DFT results

Compound  System  Functional  Remark  Result
reaction Rh(PF3)4(g) + e⁻ → Rh(PF3)3(g) + PF3⁻(g)  -  B2GP-PLYP-D3(BJ)//ωB97X-D3(BJ)  not checked against measurements  thermodynamic threshold (T = 0 K) 1.83 eV
gaseous Ni(CO)2⁺  doublet, cation of: dicarbonylnickel  ωB97X-D3(BJ)  -  E_ZPE 0.425 eV; lowest normal-mode frequency (harmonic) 64 cm^-1; max. harmonic vib. freq. 2351 cm^-1